DFT results

Crystal & Space group & Theory & Result \\
\hline
In2 P1 Pd3 & Cmcm & r²SCAN & plasma frequency ωp 4.57 eV; √⟨v_F²⟩ 6.10 ×10⁵ m/s; ρ0λ product 15.4 ×10⁻¹⁶ Ω m²; minimum plasma frequency 4.16 eV; maximum plasma frequency 4.78 eV; resistivity × MFP along the best axis 13.4 ×10⁻¹⁶ Ω m² \\
Sc5MgPt6 & Immm & r²SCAN & plasma frequency ωp 5.76 eV; √⟨v_F²⟩ 6.64 ×10⁵ m/s; ρ0λ product 10.4 ×10⁻¹⁶ Ω m²; minimum plasma frequency 5.34 eV; maximum plasma frequency 6.52 eV; resistivity × MFP along the best axis 8.62 ×10⁻¹⁶ Ω m² \\
Ca2 Mg1 Pd2 & C2/c & r²SCAN & plasma frequency ωp 4.11 eV; √⟨v_F²⟩ 5.84 ×10⁵ m/s; ρ0λ product 18.0 ×10⁻¹⁶ Ω m²; minimum plasma frequency 3.59 eV; maximum plasma frequency 4.67 eV; resistivity × MFP along the best axis 14.5 ×10⁻¹⁶ Ω m² \\
Zr2BiSb2 & P4/mbm & r²SCAN & plasma frequency ωp 2.99 eV; √⟨v_F²⟩ 4.18 ×10⁵ m/s; ρ0λ product 25.2 ×10⁻¹⁶ Ω m²; minimum plasma frequency 2.81 eV; maximum plasma frequency 3.31 eV; resistivity × MFP along the best axis 21.6 ×10⁻¹⁶ Ω m² \\
Au1 Ca2 In2 Pd3 & P3m1 & r²SCAN & plasma frequency ωp 5.53 eV; √⟨v_F²⟩ 7.35 ×10⁵ m/s; ρ0λ product 12.8 ×10⁻¹⁶ Ω m²; minimum plasma frequency 4.26 eV; maximum plasma frequency 6.07 eV; resistivity × MFP along the best axis 10.8 ×10⁻¹⁶ Ω m² \\
Cs3AcTh2Te6 & C2/m & r2SCAN+rVV10 & plasma frequency ωp 2.02 eV; √⟨v_F²⟩ 3.37 ×10⁵ m/s; ρ0λ product 41.7 ×10⁻¹⁶ Ω m²; minimum plasma frequency 1.04 eV; maximum plasma frequency 2.39 eV; resistivity × MFP along the best axis 29.7 ×10⁻¹⁶ Ω m² \\
MgAg3Sn2 & Cmcm & r²SCAN & plasma frequency ωp 5.41 eV; √⟨v_F²⟩ 8.59 ×10⁵ m/s; ρ0λ product 15.3 ×10⁻¹⁶ Ω m²; minimum plasma frequency 4.96 eV; maximum plasma frequency 5.79 eV; resistivity × MFP along the best axis 13.4 ×10⁻¹⁶ Ω m² \\
ordered Na₀.₅Li₁.₅Ge & Pnma & r²SCAN & plasma frequency ωp 3.54 eV; √⟨v_F²⟩ 7.31 ×10⁵ m/s; ρ0λ product 29.5 ×10⁻¹⁶ Ω m²; minimum plasma frequency 1.29 eV; maximum plasma frequency 4.29 eV; resistivity × MFP along the best axis 19.7 ×10⁻¹⁶ Ω m² \\
Mg2 Ni3 P1 & P6₃/mmc & r²SCAN & plasma frequency ωp 3.08 eV; √⟨v_F²⟩ 2.75 ×10⁵ m/s; ρ0λ product 16.6 ×10⁻¹⁶ Ω m²; minimum plasma frequency 2.57 eV; maximum plasma frequency 3.92 eV; resistivity × MFP along the best axis 10.3 ×10⁻¹⁶ Ω m² \\
Nb1 Ta14 W1 & Cmmm & r²SCAN & plasma frequency ωp 6.76 eV; √⟨v_F²⟩ 5.31 ×10⁵ m/s; ρ0λ product 6.06 ×10⁻¹⁶ Ω m²; minimum plasma frequency 5.73 eV; maximum plasma frequency 8.02 eV; resistivity × MFP along the best axis 4.33 ×10⁻¹⁶ Ω m² \\
Cr1 Na2 S6 Sb2 & C2/m & r²SCAN & plasma frequency ωp 1.53 eV; √⟨v_F²⟩ 2.57 ×10⁵ m/s; ρ0λ product 61.6 ×10⁻¹⁶ Ω m²; minimum plasma frequency 0.60 eV; maximum plasma frequency 1.98 eV; resistivity × MFP along the best axis 39.5 ×10⁻¹⁶ Ω m² \\
Cu1 Mg1 Pd2 & Fm3̄m & r²SCAN & plasma frequency ωp 5.77 eV; √⟨v_F²⟩ 10.2 ×10⁵ m/s; ρ0λ product 15.2 ×10⁻¹⁶ Ω m² \\
Hf1 In1 N1 Ti2 & P4/mmm & r²SCAN & plasma frequency ωp 1.76 eV; √⟨v_F²⟩ 2.04 ×10⁵ m/s; ρ0λ product 34.9 ×10⁻¹⁶ Ω m²; minimum plasma frequency 1.75 eV; maximum plasma frequency 1.78 eV; resistivity × MFP along the best axis 34.7 ×10⁻¹⁶ Ω m² \\
LaPdZn2Al & Imm2 & r²SCAN & plasma frequency ωp 5.11 eV; √⟨v_F²⟩ 5.38 ×10⁵ m/s; ρ0λ product 10.8 ×10⁻¹⁶ Ω m²; minimum plasma frequency 4.15 eV; maximum plasma frequency 5.97 eV; resistivity × MFP along the best axis 8.08 ×10⁻¹⁶ Ω m² \\
CaCoRhB2 & I-4m2 & r²SCAN & plasma frequency ωp 2.10 eV; √⟨v_F²⟩ 4.08 ×10⁵ m/s; ρ0λ product 48.9 ×10⁻¹⁶ Ω m²; minimum plasma frequency 1.66 eV; maximum plasma frequency 2.29 eV; resistivity × MFP along the best axis 42.4 ×10⁻¹⁶ Ω m² \\
Ta2RhSe6 & C2/m & r2SCAN+rVV10 & plasma frequency ωp 2.11 eV; √⟨v_F²⟩ 3.52 ×10⁵ m/s; ρ0λ product 46.1 ×10⁻¹⁶ Ω m²; minimum plasma frequency 0.69 eV; maximum plasma frequency 3.37 eV; resistivity × MFP along the best axis 20.6 ×10⁻¹⁶ Ω m² \\
Sc4CoNi2Pt & R-3m & r²SCAN & plasma frequency ωp 2.35 eV; √⟨v_F²⟩ 2.66 ×10⁵ m/s; ρ0λ product 26.2 ×10⁻¹⁶ Ω m²; minimum plasma frequency 1.71 eV; maximum plasma frequency 2.61 eV; resistivity × MFP along the best axis 21.8 ×10⁻¹⁶ Ω m² \\
Sc6NS2 & P21/c & r²SCAN & plasma frequency ωp 1.81 eV; √⟨v_F²⟩ 1.68 ×10⁵ m/s; ρ0λ product 27.5 ×10⁻¹⁶ Ω m²; minimum plasma frequency 1.35 eV; maximum plasma frequency 2.13 eV; resistivity × MFP along the best axis 20.8 ×10⁻¹⁶ Ω m² \\
P1 Pd1 Sr1 & P2₁3 & r²SCAN & plasma frequency ωp 1.17 eV; √⟨v_F²⟩ 2.55 ×10⁵ m/s; ρ0λ product 101 ×10⁻¹⁶ Ω m² \\
Pu3Pb & Pm-3m & r²SCAN & plasma frequency ωp 2.31 eV; √⟨v_F²⟩ 1.39 ×10⁵ m/s; ρ0λ product 22.5 ×10⁻¹⁶ Ω m²; current spin polarisation P -18 % \\
In1 Mg1 Sr1 Y1 & P4mm & r²SCAN & plasma frequency ωp 3.31 eV; √⟨v_F²⟩ 5.08 ×10⁵ m/s; ρ0λ product 23.7 ×10⁻¹⁶ Ω m²; minimum plasma frequency 1.96 eV; maximum plasma frequency 3.81 eV; resistivity × MFP along the best axis 18.1 ×10⁻¹⁶ Ω m² \\
Mg3 Pd13 & Amm2 & r²SCAN & plasma frequency ωp 4.15 eV; √⟨v_F²⟩ 3.38 ×10⁵ m/s; ρ0λ product 11.4 ×10⁻¹⁶ Ω m²; minimum plasma frequency 3.98 eV; maximum plasma frequency 4.29 eV; resistivity × MFP along the best axis 10.6 ×10⁻¹⁶ Ω m² \\
S4 Sc5 Sn1 & I4/m & r²SCAN & plasma frequency ωp 4.09 eV; √⟨v_F²⟩ 5.26 ×10⁵ m/s; ρ0λ product 16.3 ×10⁻¹⁶ Ω m²; minimum plasma frequency 3.87 eV; maximum plasma frequency 4.51 eV; resistivity × MFP along the best axis 13.6 ×10⁻¹⁶ Ω m² \\
Cu4 Ti2 Zn1 & Immm & r²SCAN & plasma frequency ωp 4.48 eV; √⟨v_F²⟩ 4.25 ×10⁵ m/s; ρ0λ product 11.1 ×10⁻¹⁶ Ω m²; minimum plasma frequency 2.54 eV; maximum plasma frequency 6.50 eV; resistivity × MFP along the best axis 5.56 ×10⁻¹⁶ Ω m² \\
Ag1 Pt5 Sc4 & P4/mmm & r²SCAN & plasma frequency ωp 5.33 eV; √⟨v_F²⟩ 7.24 ×10⁵ m/s; ρ0λ product 12.9 ×10⁻¹⁶ Ω m²; minimum plasma frequency 3.29 eV; maximum plasma frequency 6.09 eV; resistivity × MFP along the best axis 9.91 ×10⁻¹⁶ Ω m² \\
Cr1 Mn1 P2 Yb1 & I4̄m2 & r²SCAN & plasma frequency ωp 2.04 eV; √⟨v_F²⟩ 1.93 ×10⁵ m/s; ρ0λ product 25.8 ×10⁻¹⁶ Ω m²; minimum plasma frequency 2.01 eV; maximum plasma frequency 2.11 eV; resistivity × MFP along the best axis 25.1 ×10⁻¹⁶ Ω m² \\
Ag1 Au4 Ca3 & P4/mmm & r²SCAN & plasma frequency ωp 5.27 eV; √⟨v_F²⟩ 7.80 ×10⁵ m/s; ρ0λ product 14.6 ×10⁻¹⁶ Ω m²; minimum plasma frequency 5.21 eV; maximum plasma frequency 5.41 eV; resistivity × MFP along the best axis 13.6 ×10⁻¹⁶ Ω m² \\
Dy6Zn23 & Fm-3m & r²SCAN & plasma frequency ωp 3.18 eV; √⟨v_F²⟩ 4.57 ×10⁵ m/s; ρ0λ product 24.4 ×10⁻¹⁶ Ω m² \\
LaCuGa5 & P4/mmm & r²SCAN & plasma frequency ωp 5.83 eV; √⟨v_F²⟩ 7.79 ×10⁵ m/s; ρ0λ product 12.5 ×10⁻¹⁶ Ω m²; minimum plasma frequency 5.16 eV; maximum plasma frequency 6.14 eV; resistivity × MFP along the best axis 11.5 ×10⁻¹⁶ Ω m² \\
La2Mg4FePt & Amm2 & r²SCAN & plasma frequency ωp 2.64 eV; √⟨v_F²⟩ 3.55 ×10⁵ m/s; ρ0λ product 28.0 ×10⁻¹⁶ Ω m²; minimum plasma frequency 1.97 eV; maximum plasma frequency 3.32 eV; resistivity × MFP along the best axis 19.3 ×10⁻¹⁶ Ω m² \\
Pd5 Si1 & Cmcm & r²SCAN & plasma frequency ωp 4.29 eV; √⟨v_F²⟩ 4.25 ×10⁵ m/s; ρ0λ product 13.1 ×10⁻¹⁶ Ω m²; minimum plasma frequency 4.09 eV; maximum plasma frequency 4.44 eV; resistivity × MFP along the best axis 12.1 ×10⁻¹⁶ Ω m² \\
C2 La6 N1 & C2/m & r2SCAN+rVV10 & plasma frequency ωp 2.54 eV; √⟨v_F²⟩ 3.15 ×10⁵ m/s; ρ0λ product 26.2 ×10⁻¹⁶ Ω m²; minimum plasma frequency 1.94 eV; maximum plasma frequency 2.88 eV; resistivity × MFP along the best axis 20.6 ×10⁻¹⁶ Ω m² \\